Simulation summary

Formula & System & Functional & Remark & Si 2p3/2 BE (vs. E$_{vac}$ of the adsorbate-free surface, one-point calibration to experiment) [eV] & Si 2p3/2 core-level shift with respect to the substrate line [eV] \\
\hline
bare Si(111), with adatoms and rest atoms (2×2) & surface Si atom (bonded to 2 Si, and to O of the adsorbate; 0.3 Å above the adsorbate-free surface's top heavy atom) beside reacted MoO2Cl2 (split into ClMoO2 (on Si) and Cl (on Si)), coverage 0.65 per nm² & HSE06 ΔSCF on r2SCAN+rVV10 geometries & its lab check passed, but had no case like this; the real surface's full reconstruction is left out; other products may be lower; less sure, as electrons probably drifted into a level that the hole pulls down & 104.88 & 0.78 \\